r²SCAN predicts that HfN2V in P-6m2 has a density of states within about 0.2 eV of the Fermi level of 0.456 states/eV per atom and a mean Fermi velocity of 3.219 10⁵ m/s.
DFT-LDA predicts that Ag3Al3Ni in Cm has a density of states within about 0.2 eV of the Fermi level of 0.238 states/eV per atom.
Experimentally, Ta (Im-3m) has a shear modulus of 68.9 GPa, a Young's modulus of 186 GPa (wire), a C11 of 263.9 GPa (bcc, single crystal) and a C12 of 161 GPa (bcc). vdW-DF-cx predicts that Ta in Im-3m has a density of states within about 0.2 eV of the Fermi level of 1.316 states/eV per atom, a mean Fermi velocity of 6.104 10⁵ m/s, a shear modulus (Hill average) of 71.76 GPa, a Young's modulus (Hill average) of 193.2 GPa, an elastic constant C11 of 289.1 GPa and an elastic constant C12 of 170.1 GPa.
TPSS gives P2PdZr in P4/nmm a density of states within about 0.2 eV of the Fermi level of 0.515 states/eV per atom.